compound; symmetry; functional; net spin moment [μB/atom]
orthorhombic Ni5Si; No. 59; HSE03; 0.5